compound	space group	case	theory	remark	substitution energy E$_{sub}$ [eV]
MgCu$_4$In	F$\bar{4}$3m	Ag$_\text{Cu}$, 1 in 16	HSE06 hybrid DFT	-	0.29
V$_3$Mo	Fm$\bar{3}$m	Nb$_\text{Mo}$, 1 in 8	HSE06 hybrid DFT	-	0.57
TiCoCu	P4/nmm	Pt$_\text{Cu}$, 1 in 8	SevenNet-0 (machine-learned potential)	-	-1.08
Mg2SnSiN4	I-42m	Ge substituting for Si, 1 in 5	PET-OMAD-S (machine-learned potential)	-	2.26
Zn$_7$S$_4$Se$_3$	Cm	Cd$_\text{Zn}$ (site 4 of 7), 1 in 14	r2SCAN+SOC	-	0.46
Pd$_3$Ni$_5$Ge$_4$	Pm	Cu$_\text{Pd}$ (site 1 of 3), 1 in 6	DFT (PBEsol)	-	0.72
WAlC2	P3m1	Si substituting for C (next to 1 Al and 3 W), 1 in 18	DFT (PBEsol)	-	1.20
D019 Ti$_3$Al	-	Fe$_\text{Ti}$, 1 in 18	MACE-MPA-0+D3(BJ) (machine-learned potential)	-	0.38
Ga$_2$Al$_4$AsSb$_5$	P3m1	Mg$_\text{Al}$ (site 2 of 4), 1 in 16	SevenNet-l3i5 (machine-learned potential)	-	-0.13
Heusler TaCo$_2$Al	-	Ga$_\text{Co}$, 1 in 16	OFR2	doubtful: it includes the strain energy of another functional's geometry	1.54
Cr3Se4	P-1	V substituting for Cr (site 1 of 2), 1 in 12	HSE06 hybrid DFT	doubtful: it includes the strain energy of another functional's geometry	-1.07
Nb$_3$Si$_2$	P4/mbm	Ag$_\text{Si}$, 1 in 12	r2SCAN+D3(BJ)-ATM	-	2.37
TiSn$_3$S$_7$Te	P3m1	As$_\text{S}$ (site 2 of 7), 1 in 21	HSE06+D3(BJ)	-	2.23
γ′-Pt$_3$Al	-	Ge$_\text{Al}$, 1 in 8	r2SCAN+SOC	doubtful: it includes the strain energy of another functional's geometry	1.83
Sc$_3$Cu$_3$SiGe$_2$	P31m	Pt$_\text{Cu}$, 1 in 9	DFT (PBEsol)	-	-1.22
A15 Cr	-	Y$_\text{Cr}$ (12-fold site), 1 in 32	r2SCAN meta-GGA	-	4.66
AgCuCdSnSe4	I-4	Cl substituting for Se, 1 in 20	r2SCAN meta-GGA	doubtful	-0.18
YbNiSb half-Heusler	-	Co$_\text{Ni}$, 1 in 8	PET-OMat-S (machine-learned potential)	-	0.62
AuGa	Pnma	Pt$_\text{Au}$, 1 in 16	DFT (PBEsol)	-	-0.95
SrCaAl4O8	Imm2	F substituting for O (site 1 of 3), 1 in 24	DFT-LDA	doubtful: it includes the strain energy of another functional's geometry	2.41
IrCoF6	R-3, no. 148	point defect Fe(Co), substitution level 1/4	HSE06 hybrid DFT	doubtful: it includes the strain energy of another functional's geometry	-0.54
rock-salt ZrN	Fm-3m	C substituting for N, 1 in 16	MACE-MPA-0 (machine-learned potential)	-	1.22
chalcopyrite CuInSe2	I-42d	Pt substituting for Cu, 1 in 8	HSE06 hybrid DFT	doubtful: it includes the strain energy of another functional's geometry	1.88
TaRhCu$_4$	F$\bar{4}$3m	Fe$_\text{Rh}$, 1 in 4	r2SCAN+rVV10	-	1.71
MgCdZn2Te4	P3m1	Se substituting for Te (next to 4 Zn), 1 in 16	r2SCAN meta-GGA	-	-0.25
MoVSe$_4$	Pmma	Cl$_\text{Se}$ (next to 1 Mo and 2 V), 1 in 16	DFT-LDA	doubtful: it includes the strain energy of another functional's geometry	-1.10
InGa$_3$P$_4$	Amm2	Te$_\text{P}$ (next to 4 Ga), 1 in 16	DFT-LDA	doubtful: it includes the strain energy of another functional's geometry	1.04
post-perovskite MgGeO3	Cmcm	Pb substituting for Ge, 1 in 6	vdW-DF3-opt2	-	3.49
Co$_2$AlSi$_2$	P$\bar{3}$m1	Ga$_\text{Si}$, 1 in 18	r2SCAN+rVV10	-	0.61
Pt$_3$Ag$_2$	P1	Mg$_\text{Ag}$ (site 3 of 4), 1 in 12	r2SCAN meta-GGA	-	-2.10
Ti$_6$VRh$_5$	C2/m	Ni$_\text{Rh}$ (next to 4 Rh, 8 Ti and 2 V), 1 in 15	r2SCAN+rVV10	-	1.10
TaPd$_2$	Immm	In$_\text{Ta}$, 1 in 9	HSE06 hybrid DFT	doubtful: it includes the strain energy of another functional's geometry	0.19